BLYP gives a (001)-oriented film of nickel oxide (NiO) (thickness t ≈ 10 Å) (remark: doubtful) a work function of 4.09 eV.
PBEsol gives the (11-20) surface of W2CO (P3m1) (4.4 Å film) a work function of 3.62 eV.
RPBE gives a FeSi-type MnSi(0 0 1) slab (6.8 Å thick film) a work function of 4.01 eV.
vdW-DF-cx predicts that scandium telluride (Sc2Te3) (R-3m) has a theoretical energy band gap of 0.22 eV.
PBE predicts that BaPbTiSnO6 (Pm) has a density of 7.277 g/cc, an average nearest-neighbor distance ⟨dNN⟩ of 2.104 Å, a lattice parameter a of 4.191 Å, a unit-cell edge length b of 4.084 Å, a unit-cell parameter c of 8.095 Å and a ∠(a, c) of the conventional cell of 90.09 deg.
PBE gives a PtNiGeSi(1 1 0) slab (Pmm2) (4.7 Å thick film) a D(E) averaged from about 0.2 eV below to about 0.2 eV above EF of 0.289 states/eV per atom.
PBEsol predicts that the (0 0 1) surface plane of hafnium niobium nitride (Hf2NbN3) (Cmcm) (4.5 Å thick film) has a surface formation energy of 1.58 J/m^2.
r²SCAN predicts that the O_i⁰ defect in potassium sodium chloride (KNa4Cl5) (C2/m) (30 atoms per supercell, pure elements as reference) has a ΔEf of 1.28 eV.
MACE-MPA-0 (machine-learned potential) predicts that the V_Na⁰ defect (site 3 of 3) in honeycomb Na2IrO3 (36 atoms per supercell, pure elements as reference) has a ΔEf of 1.90 eV.
LDA predicts that YScAl2N4 (P1) has a mixing enthalpy with respect to C2/m YSc3N4 and C2/m YAl3N4 of 59.65 meV per atom.
When CdSe (hexagonal, P63mc) is measured, the electron affinity is 4.95 eV. PBEsol gives a wurtzite CdSe(10-10) slab (11.2 Å thick film) an EA of 4.56 eV.
PET-OMAD-S (machine-learned potential) gives the P_i⁰ defect in molybdenum phosphide (MoP) (P3m1) (supercell size: 36 atoms, chemical potential limit: Mo-rich) a ΔEf of 6.13 eV.
PBE+D3(BJ) gives the V_S⁰ defect (site 2 of 3) in TaMoS3Se (P3m1) (24 atoms per supercell, pure elements as reference) a ΔEf of 3.57 eV.
PBE gives OsPtO4 (Cmmm) a lattice parameter a of 6.433 Å, a unit-cell edge length b of 6.442 Å and a unit-cell parameter c of 3.246 Å.
PBEsol gives cubic BaTiO3 (Pm-3m) a highest Γ-point phonon frequency of the simulation cell of 737.6 cm-1.
PBE predicts that TiZrSnSiO8 (P-1) has a density of 5.187 g/cc, an average nearest-neighbor distance ⟨dNN⟩ of 1.897 Å, a lattice parameter a of 4.670 Å, a unit-cell edge length b of 5.534 Å, a unit-cell parameter c of 5.568 Å and a mean separation ⟨d⟩ between tin and its 6 closest neighbors of 2.081 Å.